DFT results

| Compound | Symmetry | Case | Functional | Remark | Result |
|---|---|---|---|---|---|
| NiAl | Pm-3m | free-standing 0.61 nm thick (110) film, 3 atomic layers, with 8.6 Cl atoms/nm² adsorbed in an ordered layer on the top face, 300 K, current along [001] | RPBE on rescaled r2SCAN geometries | not checked against measurements; the adsorbed atoms are so close that they probably repel and overlap | ballistic conductance per unit width 6.23 G₀/nm; Sharvin conductance per unit cross section GSh/A 0.780 ×10¹⁵ S/m²; specific ballistic conductance (G/A) divided by its bulk value 0.808; σ/σ_bulk in the constant relaxation time approximation with τ = τ_bulk 0.635; ballistic conductance ratio G/G_clean (same crystallographic direction) 0.675 |
| TiN | Fm-3m | free-standing 0.61 nm thick (111) film, 5 atomic layers, both faces Ti-terminated, 300 K, current along [10-1] | RPBE on rescaled r2SCAN geometries | not checked against measurements | ballistic conductance per unit width 5.34 G₀/nm; Sharvin conductance per unit cross section GSh/A 0.670 ×10¹⁵ S/m²; specific ballistic conductance (G/A) divided by its bulk value 0.545; σ/σ_bulk in the constant relaxation time approximation with τ = τ_bulk 0.222; percentage of ballistic conductance carried by majority-spin electrons 25 % |